DFT results

| formula | space group | method | remark | enthalpy of formation [eV/atom] |
|---|---|---|---|---|
| hexagonal SbB₇N₈ | #187 | PET-OMAD-S (machine-learned potential) | doubtful: it includes the strain energy of another functional's geometry | 0.25 |
| tetragonal Ca₂BiTaO₆ | #123 | DFT-PBE | - | -2.13 |
| trigonal InSc₅N₅Sb | #156 | r²SCAN+rVV10 | doubtful: it includes the strain energy of another functional's geometry | -1.45 |
| PbSnCS | R3m | rev-vdW-DF2 | - | 0.47 |
| tetragonal NaAg₂PS₄ | #113 | PBE+D4 | - | -0.47 |
| monoclinic Pd₂FeNiO₄ | #12 | DFT-PBE | - | -0.80 |
| hexagonal KAl₄O₆I | #191 | DFT-r2SCAN | - | -2.47 |
| Ge6Sn2Se7Te | Pm | MACE-MPA-0 (machine-learned potential) | - | -0.25 |
| orthorhombic ordered SnS₀.₁₂₅Te₀.₈₇₅ | #47 | PET-OMat-S (machine-learned potential) | - | -0.30 |
| hexagonal ordered Si₀.₅Ge₀.₂₅Sn₀.₂₅ | #187 | DFT-r2SCAN | - | 0.13 |
| orthorhombic ordered Mg₀.₅Zn₀.₅O | #31 | r²SCAN+rVV10 | doubtful: it includes the strain energy of another functional's geometry | -2.25 |
| monoclinic VSnSe₄ | #10 | PBE+D3(BJ) | - | -0.45 |